When Clᵢ in Si₂Ta (space group P6₂22) (most stable site, Cl taken from Cl2 gas) is calculated with PBEsol on rescaled r²SCAN geometries (remark: not checked against measurements), the solution energy without ZPE correction is 6.26 eV and the ΔE_sol (with r2SCAN ZPE correction) is 6.30 eV.

When Ge_Ti in SiTi (space group Pnma) is calculated with RPBE on r²SCAN geometries (remark: not checked against measurements), the Ge impurity formation energy, referenced to bulk Ge and bulk Ti is 3.95 eV.

When Reᵢ in NTa (space group P-6m2) is calculated with RPBE on r²SCAN geometries (remark: not checked against measurements), the solution energy of Re relative to bulk Re is 13.07 eV.

When Rh_Si in C₂SiTi₃ (space group P6₃/mmc) is calculated with optB86b-vdW on r²SCAN geometries (remark: not checked against measurements), the Rh impurity formation energy, referenced to bulk Rh and bulk Si is 0.57 eV.

When Tiᵢ in N₅Ta₄ (space group I4/m) is calculated with RPBE on r²SCAN geometries (remark: not checked against measurements), the solution energy of Ti relative to bulk Ti is -0.75 eV.

We ran PBEsol on r²SCAN geometries on interstitial Be in Zr (space group P63/mmc) (remark: not checked against measurements) and found that its solution energy of Be relative to bulk Be is 1.40 eV.

When La dissolved interstitially in a-SiCN:H with 21% H (charge +3, Fermi level at mid-gap, mean over cells' lowest sites) is calculated with DD-PBE0 on r²SCAN geometries (remark: not checked against measurements; the glass is a bond-switching model; the guest binds to a flaw of the glass in some cells; the glass settled further in some cells), the insertion energy relative to an isolated La atom is -4.73 eV.

When F bound to the B vacancy in B₂Ta (space group P6/mmm) (F next to 1 B, including the vacancy's formation, F taken from F2 gas, removed B referred to the pure element) is calculated with DFT-r2SCAN (remark: not checked against measurements; the real crystal is probably full of vacancies, unlike this ideal one), the solution energy without ZPE correction is 0.82 eV and the zero-point-corrected energy of solution ΔE_sol is 0.87 eV.

We ran DFT-r2SCAN on Ge_Mo in AlMo₃ (space group Pm-3n) (rich limits set by the pure elements or spontaneous vacancies, ignoring other compounds) (remark: not checked against measurements) and found that its solution energy of Ge under Mo-rich conditions, relative to bulk Ge is 1.68 eV and its solution energy of Ge under Al-rich conditions, relative to bulk Ge is 1.34 eV.

When Irᵢ in AlCTa₂ (space group P6₃/mmc) is calculated with RPBE on r²SCAN geometries (remark: not checked against measurements), the solution energy of Ir relative to bulk Ir is 0.48 eV.

When one Kr atom in amorphous-phase TiSi₂O₆ (at one cell's lowest site, centred 3.24 Å from the nearest atom of the undisturbed glass, closest contact Kr to O 3.35 Å) is calculated with r²SCAN on r²SCAN+rVV10 geometries (remark: not checked against measurements; a learned potential made the glass; bonds of the glass change), the ΔE_sol (free gas → dissolved state, negative if exothermic) is -0.04 eV.

When Ti_Ni in Al₃Ni₂ (space group P-3m1) is calculated with optB86b-vdW on r²SCAN geometries (remark: not checked against measurements), the Ti impurity formation energy, referenced to bulk Ti and bulk Ni is 2.89 eV.

When interstitial Ni in a-Si:H with 10 at.% H (charge 0, mean over cells' lowest sites) is calculated with PBEsol on r²SCAN geometries (remark: not checked against measurements; a learned potential made the glass; the glass settled further in some cells), the solution energy relative to bulk Ni is -0.70 eV and the insertion energy relative to an isolated Ni atom is -6.16 eV.

When Ta on Zr's site in ZrSi2 (space group Cmcm) is calculated with RPBE on r²SCAN geometries (remark: not checked against measurements), the Ta impurity formation energy, referenced to bulk Ta and bulk Zr is 1.27 eV.

We ran PBEsol on r²SCAN geometries on Nb_Pt in Al₂Pt (space group Fm-3m) (rich limits set by the pure elements or spontaneous vacancies, ignoring other compounds) (remark: not checked against measurements) and found that its solution energy of Nb under Pt-rich conditions, relative to bulk Nb is 4.69 eV and its solution energy of Nb under Al-rich conditions, relative to bulk Nb is 2.09 eV.

We ran DFT-r2SCAN on Heᵢ in Si₂Ti (space group Cmcm) (most stable site, He next to 5 Si, He taken from He gas) (remark: not checked against measurements) and found that its solution energy without ZPE correction is 4.10 eV and its zero-point-corrected energy of solution ΔE_sol is 4.23 eV.